Simulation summary

an isolated pair of neutral Ti and Hf atoms, lowest electronic state found, spin-unrestricted
functional: scalar-relativistic r2SCAN
net number of unpaired spins (1.8 Å apart): 2
net number of unpaired spins (2 Å apart): 2

cubic AlIr (space group #221), suspended (111)-oriented film, 1.12 nm in thickness,, 13 atomic layers, Al-terminated on both sides, T = 300 K, transport along [1-21]
functional: DFT-r2SCAN
remark: not checked against measurements
ballistic conductance per width: 7.70 G₀/nm
ballistic conductance per cross-sectional area: 0.531 ×10¹⁵ S/m²
ratio to the bulk's ballistic conductance per area: 1.72
ratio to the bulk's conductivity (at the same constant relaxation time): 1.33

loss of one H atom from adsorbed CH3N(C)CH2CN(CH2)CH3 to the Ni(111) surface, leaving CH3N(C)CH2CN(CH)CH3* and H*
functional: r2SCAN+rVV10//rev-vdW-DF2
remark: the same calculation in rev-vdW-DF2 missed its lab check
activation barrier from the adsorbed reactant: 0.54 eV

non-crystalline InGaZnO4, O atom (neighbours Ga at 1.84 Å (which has 4 O), Zn at 1.86 Å (4 O), In at 2.21 Å (6 O); 2.34 Å from the defect) at an O vacancy holding one H (charge +1; as H on metal; the missing O was bonded to 1 In and 2 Ga; nearest metals Ga at 1.9 Å, Ga at 2.1 Å, In at 2.3 Å, Zn at 2.8 Å and Zn at 3.1 Å)
functional: HSE06 on r2SCAN geometries
remark: such values missed their lab check; a learned potential made the glass; includes a lasting rearrangement of the glass
quadrupole coupling C_Q of ¹⁷O: 4.90 MHz
field-gradient asymmetry η: 0.18

a 3-atom Pt cluster on monolayer WSe2, unreacted with the surface
functional: rev-vdW-DF2
remark: the same calculation in r2SCAN+rVV10 missed its lab check; the program warned about an electronic state
energy of the heaped or upright form less the flat-lying form: -0.75 eV

the reaction Ti(CH3NCH2)* → Ti* + CH3NCH2* on Al-terminated γ-TiAl(110)
functional: harmonic transition-state theory on r2SCAN+rVV10//rev-vdW-DF2
remark: the same calculation in rev-vdW-DF2 missed its lab check on barriers; the energy of spin polarization is rev-vdW-DF2's; the surface itself rearranges; a much lower path may exist; the slab's lower magnetic state isn't used
log10 of the backward rate constant in s⁻¹ (300 °C, per site at unit coverages): 6.4

amorphous In-Ga-Zn oxide (In:Ga:Zn = 2:1:1), O atom (bonded to 2 In and 1 Ga at 1.90 to 2.14 Å), defect-free, quenched sample 3
functional: r2SCAN with semicore states
remark: such values missed their lab check; a learned potential made the glass
quadrupole coupling C_Q of ¹⁷O: 4.12 MHz

NH2/NH-terminated amorphous Si3N4 (4.3 NH2/nm², 4.3 NH/nm²), reaction RuO4 → RuO4* (in which the surface's Si-N bond parts) at a full inhibitor layer of trichloro(propyl)silane (bound by Si(nPr)Cl3 + H* → SiC3H7Cl2* + HCl; 2.6 per nm²), less one molecule per cell,, 1.16 nm² slab cell, gas phase at 10 Pa
functional: transition-state theory on rev-vdW-DF2//r2SCAN+rVV10
remark: not checked against measurements; a structure isn't fully relaxed; from a constrained structure, not a true saddle; its edge-sharing tetrahedra may be unusually reactive; its electronic state is in doubt; one patch of a glass that a learned potential made; the final products' energy is unknown; the slab has a lower form; with estimated vibrations
log10 of the net rate per site in s⁻¹, ignoring competing reactions (150 °C): -37.6
log10 of the net rate per site in s⁻¹, ignoring competing reactions (250 °C): -30.2
log10 of the net rate per site in s⁻¹, ignoring competing reactions (350 °C): -25.2

hydroxylated m-ZrO2(-111) with 4.5 × 10¹⁴ bridging OH/cm², reaction O-H* + hexyne → O-(hexyne·H)* (hexyne = 3-hexyne), 1.33 nm² slab cell, gas phase at 10 Pa
functional: transition-state theory on optB88-vdW//r2SCAN+rVV10
remark: r2SCAN+rVV10 missed its lab check on sticking probabilities; a lower path may exist; the product can fall back, so it assumes a further step that takes 1 s
log10 of the net rate per site in s⁻¹, ignoring competing reactions (150 °C): -4.7
log10 of the net rate per site in s⁻¹, ignoring competing reactions (250 °C): -4.6
log10 of the net rate per site in s⁻¹, ignoring competing reactions (350 °C): -6.2
log10 of the net rate per site in s⁻¹, ignoring competing reactions (450 °C): -7.4

reaction Al(CH3CH(CH2)CH3)(iPr-amd)* → Al(iPr-amd)* + CH3CH(CH2)CH3* on Al/Ni-terminated NiAl(110), iPr-amd: N,N'-diisopropylacetamidinate
functional: r2SCAN+rVV10//rev-vdW-DF2
remark: this method puts whole depositions too far uphill
reaction energy (each species adsorbed separately): 0.30 eV

[1-100](11-21) symmetric tilt GB (tilt axis, then GB plane) in hcp Zr
functional: r2SCAN + Landauer transport
remark: this method missed its lab check
specific resistance: 1.86 fΩ m²
mean electron reflection probability: 47.9 %
Landauer conductance per area: 0.2579 ×10¹⁵ S/m²

O(2×2)/Ru(0001) surface with hcp-site O at 1/4 ML coverage, C atom (in C6H5S; bonded to H and 2 C, and to Ru of the surface; C-C 1.41 to 1.44 Å, C-surface Ru 2.36 Å) of reacted PhSH (split into C6H5S (on O and Ru) and H (on Ru)), adsorbed at a surface density of 0.99 × 10¹⁴ per cm²
functional: r2SCAN ΔSCF on r2SCAN+rVV10 geometries
remark: its lab check passed, but had no case like this; other products may be lower
core-level C 1s binding energy (from the Fermi level, calibrated to one measured line): 284.34 eV

Ir (space group Fm-3m), Ti-C pair (Ti on Ir's site and interstitial C), 108-site supercell, 3.39 Å apart, sharing 3 host neighbours, C beside 6 Ir
functional: PBEsol on rescaled r2SCAN geometries
remark: not checked against measurements; the interaction reaches far, so further shells and periodic images may matter
binding energy (positive if they attract): 0.147 eV

reaction Rh(CH2CHCH2)(CO)* → Rh(CH2CHCH2)* + CO* on Si-terminated MnP-type RhSi(011) (axes b < a < c)
functional: rev-vdW-DF2
remark: this method missed its lab check; only an estimate, as no saddle converged
activation barrier from the adsorbed reactant: 1.37 eV

wurtzite GaN with Zn on 4.17% of the cation sites and Si on 4.17% of the cation sites, stress-free, one quasi-random Ga44Zn2Si2N48 cell, lowest unconstrained path found for polarization reversal in 48 formula units
functional: r2SCAN+rVV10
remark: not checked against measurements
switching barrier: 120.9 meV per formula unit

non-crystalline In2O3, O atom (bonded to 4 In; 3.12 Å from the defect) at an O vacancy (charge 0; the missing O was bonded to 3 In; nearest metals In at 1.9 Å, In at 2.4 Å, In at 3.1 Å, In at 3.7 Å and In at 3.8 Å)
functional: DFT-r2SCAN
remark: not checked against measurements; a learned potential made the glass; the structure isn't a minimum in HSE06; it may ionize in a larger cell; includes a lasting rearrangement of the glass; with the core hole its sign may differ
initial-state O 1s binding-energy shift (relative to its element's mean in the defect-free film): -0.10 eV
initial-state O 1s binding-energy shift (relative to the same atom without the defect): -0.04 eV

the gas-phase reaction HfCpCl3 + Si(NH2)(OSiH3)3 → Hf(NHSi(OSiH3)3)Cl3 + CpH, second reactant: a molecular model of an amino group on oxide; surface modeled: silicon oxynitride
functional: transition-state theory with Eckart tunneling on PW6B95-D3(BJ)//ωB97X-D3(BJ)
remark: not checked against measurements; another of the model's groups binds in the highest saddle, which may lie too low
log10 of the rate constant in cm³ molecule⁻¹ s⁻¹ (100 °C, high-pressure limit): -29.3
log10 of the rate constant in cm³ molecule⁻¹ s⁻¹ (200 °C, high-pressure limit): -27.1
log10 of the rate constant in cm³ molecule⁻¹ s⁻¹ (300 °C, high-pressure limit): -25.6
log10 of the rate constant in cm³ molecule⁻¹ s⁻¹ (400 °C, high-pressure limit): -24.5

amorphous In-Zn oxide (In:Zn = 1:5), In atom (bonded to 4 O and 1 H; to 5 O without the defect; 2.11 Å from the defect) at an O vacancy holding two H (charge +2; as one H on metal and a hydroxyl; the missing O was bonded to 1 In and 3 Zn; nearest metals Zn at 1.9 Å, Zn at 2.2 Å, In at 2.3 Å, Zn at 2.8 Å and Zn at 3.1 Å)
functional: DFT-r2SCAN
remark: such values missed their lab check, which had only other elements; a learned potential made the glass
quadrupole coupling C_Q of ¹¹⁵In: 203 MHz
field-gradient asymmetry η: 0.40

quartz (silica) (space group #154), phosphorus–vacancy defect pair (PSi–VO), charge 0, spin 1/2, about C1 symmetry, nucleus: O with 1 Si at 1.62 Å and 1 P at 1.64 Å, 4.11 Å from the atom with the most spin
functional: r2SCAN on HSE06 geometries
quadrupole coupling eQVzz/h of ¹⁷O: -6.39 MHz
net spin on the atom (in its Voronoi cell): 0.097 electrons

isolated slab with 8 metal-atom layers built from bulk P21/c Hf0.5Zr0.5O2 in the (001) orientation, Hf/Zr/Hf/Zr plane sequence, 2 O replaced per side per 27 Å² cell, with 2 F for every O removed
functional: HSE06 on r2SCAN+rVV10 geometries
remark: not checked against measurements
surface energy (mean of both faces, relative to the crystal and free HF and H2O at 0 K): -0.98 J/m²
energy relative to the bulk monoclinic (P21/c) phase and free HF and H2O at 0 K: -202.7 meV per cation
energy of the crystal that it was cut from relative to the bulk monoclinic (P21/c) phase: 0.1 meV per cation
energy change from the bare film (per O replaced by 2 F, taking up HF and giving off H2O, negative if favorable): -2.093 eV
magnitude of the difference between its faces' vacuum levels: 0.11 eV
change in ionisation energy from the bare film (from the bulk band edge, mean of both faces): 1.89 eV

gas-phase reaction AlEt3 + HF → AlEt2F + C2H6
functional: transition-state theory on r2SCAN-D4//PBE0-D3(BJ)
remark: not checked against measurements; the reactants first form a complex; the barrier from the reactants' complex may be much higher
log10 of the rate per molecule in s⁻¹ under 100 Pa of the co-reactant (300 °C): 6.5
log10 of the rate per molecule in s⁻¹ under 100 Pa of the co-reactant (400 °C): 6.0

pristine copper (111) substrate, surface Cu atom (bonded to H and 9 Cu, and to Si of the adsorbate; 0.1 Å above the adsorbate-free surface's top heavy atom) beside reacted SiH3(NiPr2) (split into C6H16NSi (on Cu) and H (on Cu)), adsorbed at a surface density of 1.14 × 10¹⁴ per cm²
functional: r2SCAN ΔSCF on r2SCAN+rVV10 geometries
remark: its lab check passed, but had no case like this; other products may be lower
core-level Cu 2p3/2 binding energy (from the Fermi level, calibrated to one measured line): 933.13 eV
core-level Cu 2p3/2 binding-energy shift (relative to the substrate's own line): 0.33 eV
initial-state part of the Cu 2p3/2 shift (relative to the substrate's own line): 0.44 eV
final-state (screening) part of the Cu 2p3/2 shift (relative to the substrate's own line): -0.11 eV

glassy GeO2, reaction Ge-O + H2O → Ge-OH + H-O of one molecule with one Ge-O bond, for one representative 1.75 Å Ge–O bond, attacked Ge coordinated by 4 O, leaving O by 2 Ge, Ge–O–Ge angle 132°
functional: r2SCAN+rVV10
remark: a learned potential made the glass; the attacked bond doesn't fully break
zero-point correction to the transition-state energy (relative to the free gas and the empty glass): -0.01 eV
zero-point correction to the reaction energy (from the free gas and the empty glass): 0.11 eV

Al/Sc-terminated L12 Al3Sc(100) with a flat, clean surface, primitive surface cell
functional: DFT-r2SCAN
relaxation of the top interlayer spacing (negative if it contracts): -2.3 %

a free-standing (001) film of 6 cation layers cut from tetragonal (P42/nmc) HfO2, indexed on a 3.6 × 3.6 × 5.2 Å cell, with 4 H2O taken up on each face per 25 Å² cell
functional: r2SCAN+rVV10
remark: not checked against measurements; the film left that phase as it relaxed, and what it became depends on the search; some molecules are loosely bound and turn easily; sensitive to the arrangement of H
mean Bader charge of H2O bound to no cations (at the face with the lower vacuum level): 0.00 e

clean (110) surface of molybdenum, HfCl4 adsorbed on a full inhibitor layer of butanethiol (bound by BuSH → C4H9S* + ½ H2; 5.9 per nm²), 1.54 nm² slab cell, gas phase at 10 Pa
functional: transition-state theory on r2SCAN+rVV10
remark: not checked against measurements; with estimated vibrations
log10 of the equilibrium fractional coverage by the intact molecule, ignoring reactions (250 °C): -10.1

product complex of the gas-phase protolysis Rh(CH2CHCH2)3 + CH3CH(CH3)OH → Rh(CH3CH(CH3)O)(CH2CHCH2)2 + CH3CHCH2, 2S+1 = 1
functional: r2SCAN-D4//ωB97X-D3(BJ)
remark: not checked against measurements
enthalpy at 298 K relative to the separated reactants: 5.5 kJ/mol

stepped 4H-SiC(000-1) surface with bilayer steps, H-terminated except at the reaction site, reaction SiCl4(g) → SiCl3* + Cl* (dissociative adsorption; SiCl3 goes to the C atom and Cl to the Si atom) at an atom of a step's edge and the lower terrace's nearest (bare Si and bare C), surface supercell of 2.62 nm²
functional: transition-state theory on HSE06-D3(BJ)//r2SCAN+rVV10
remark: r2SCAN+rVV10 missed its lab check on barriers
log10 of the rate of crossing the barrier in s⁻¹ (from the gas at 1 Torr, per free site, 1100 °C): 1.9
log10 of the rate of crossing the barrier in s⁻¹ (from the gas at 1 Torr, per free site, 1350 °C): 1.8
log10 of the rate of crossing the barrier in s⁻¹ (from the gas at 1 Torr, per free site, 1600 °C): 1.8
log10 of the rate constant of crossing the barrier in s⁻¹ (from the adsorbed state, 1100 °C): 10.1
log10 of the rate constant of crossing the barrier in s⁻¹ (from the adsorbed state, 1350 °C): 10.3
log10 of the rate constant of crossing the barrier in s⁻¹ (from the adsorbed state, 1600 °C): 10.4

pristine p(2×2)-reconstructed Si(100) with buckled dimers, Cl atom (bonded to Ta; Cl-Ta 2.25 Å; one of 2 alike) of intact adsorbed TaCl5, adsorbed at a surface density of 0.85 × 10¹⁴ per cm²
functional: HSE06 ΔSCF on r2SCAN+rVV10 geometries
remark: its lab check passed, but had no case like this; partly dissociated, with a bond stretched by over 18%; at best metastable, as a reacted form is lower; less sure, as electrons probably drifted into a level that the hole pulls down
core-level Cl 2p3/2 binding energy (from the vacuum level of the adsorbate-free surface, calibrated to one measured line): 204.81 eV

bare TiN(100) slab, reaction [C4H9S]* + SiH2I2 → I* + [C4H9S]SiH2I at a full inhibitor layer of butanethiol (bound by BuSH → C4H9S* + ½ H2; 5.6 per nm²), supercell area of 1.78 nm²
functional: rev-vdW-DF2//r2SCAN+rVV10
remark: not checked against measurements; a higher saddle may lie on the way; an unconfirmed saddle; other bonds change too; the reference layer relaxed to a lower form
transition-state energy (relative to the separated reactants): 1.66 eV
activation barrier (from the adsorbed state): 1.92 eV

gaseous As(iPr)3
functional: PBE0-D3(BJ)
dipole moment: 1.17 D
HOMO energy: -6.17 eV
calculated HOMO-LUMO gap: 5.97 eV
zero-point energy: 740.6 kJ/mol
standard entropy at 298 K: 497 J/(mol K)
harmonic wavenumber of the strongest infrared band: 3031 cm-1

NH2O⁻ attack on a SiF3-OSiH3 cluster representing SiO2 with Si–O bond rupture in aqueous medium, plus 3 explicit H2O, etchant conc. 1 M, proceeding associatively
functional: ωB97M-V/SMD//B3LYP-D4
remark: this method missed its lab check
Gibbs energy barrier at 25 °C (largest rise from the reactants or any minimum reached first): 58.3 kJ/mol
log10 of the Eyring rate per bond in s⁻¹ (25 °C, 1 mol/L of etchant): 2.6